{"compound": "O vacancy with added H and F near the interface of SiO2 on Si0.75Ge0.25(001) strained to Si", "system": "in the Si0.75Ge0.25, 0.3 Å away from interface 1", "method": "HSE06", "remark": "one site in one model; this method missed its lab check", "Fermi-contact term A_iso for Ge-73, atom of highest spin density, q = +1 [MHz]": -25.9}